Formula; Symmetry; System; Theory; Remark; Result
orthorhombic ZnCa2Te2S; No. 71; -; SevenNet-0 (machine-learned potential); -; lowest q = 0 optical phonon frequency ν_opt (minus sign if imaginary) -123.7 1/cm
trigonal TiLi2N2; No. 164; -; PBEsol; -; "lowest q = 0 optical phonon frequency ν_opt (minus sign if imaginary) 143.4 1/cm; average high-frequency dielectric constant 10.14; directionally averaged long-wavelength refractive index 3.185"
monoclinic V2MgO6; No. 12; -2.4% (010) biaxial strain, out-of-plane dimension fixed; HSE06; -; lowest q = 0 optical phonon frequency ν_opt (minus sign if imaginary) 106.9 1/cm
orthorhombic ordered Mg0.4Zn0.6S0.8Se0.2; No. 44; -; PET-OMat-S (machine-learned potential); -; "lowest q = 0 optical phonon frequency ν_opt (minus sign if imaginary) 51.56 1/cm; average lattice thermal conductivity at 300 K 10.35 W/m-K; mean κ_lat of the monoisotopic crystal at T = 300 K 10.71 W/m-K"
hexagonal IrLaGe; No. 187; -; PET-OMat-S (machine-learned potential); -; lowest q = 0 optical phonon frequency ν_opt (minus sign if imaginary) 36.58 1/cm
monoclinic GaAgSe2O8; No. 12; -; MACE-MPA-0 (machine-learned potential); -; lowest q = 0 optical phonon frequency ν_opt (minus sign if imaginary) 29.46 1/cm
trigonal WSi5C6; No. 156; -; PET-OMAD-S (machine-learned potential); -; lowest q = 0 optical phonon frequency ν_opt (minus sign if imaginary) 63.75 1/cm
CaAg2; Imma; +1.5% biaxial strain in the (010) plane; PBEsol; -; lowest q = 0 optical phonon frequency ν_opt (minus sign if imaginary) 58.51 1/cm
monoclinic VTeCl; No. 12; -; r2SCAN+D3(BJ); -; lowest q = 0 optical phonon frequency ν_opt (minus sign if imaginary) 85.74 1/cm
CaMgSe2; R-3m; -; r2SCAN; -; "lowest q = 0 optical phonon frequency ν_opt (minus sign if imaginary) 116.5 1/cm; average lattice thermal conductivity at 300 K 5.758 W/m-K; κ_lat ⊥ c at 300 K 5.378 W/m-K; κ_L,c(300 K) 6.519 W/m-K; mean κ_lat of the monoisotopic crystal at T = 300 K 6.030 W/m-K"
rhombohedral Ba4N2HBr; No. 166; biaxially strained by +0.75% in the (0001) plane; PBEsol; -; lowest q = 0 optical phonon frequency ν_opt (minus sign if imaginary) 21.91 1/cm
rhombohedral YLaS2; No. 166; -; SevenNet-l3i5 (machine-learned potential); -; lowest q = 0 optical phonon frequency ν_opt (minus sign if imaginary) 101.0 1/cm
tetragonal Cu2Ta; No. 139; -; SevenNet-0 (machine-learned potential); doubtful: it relaxed to a cell whose proportions differ from the given one's by over 8%; lowest q = 0 optical phonon frequency ν_opt (minus sign if imaginary) 115.5 1/cm
hexagonal ordered Sc2In0.5Al0.5; No. 187; -; r2SCAN; -; lowest q = 0 optical phonon frequency ν_opt (minus sign if imaginary) 80.74 1/cm
orthorhombic Rh2Ta; No. 65; biaxially strained by +1.6% in the (001) plane; PET-OMAD-S (machine-learned potential); -; lowest q = 0 optical phonon frequency ν_opt (minus sign if imaginary) 85.37 1/cm
tetragonal Pb3Si5; No. 121; -; PBEsol; -; lowest q = 0 optical phonon frequency ν_opt (minus sign if imaginary) 45.19 1/cm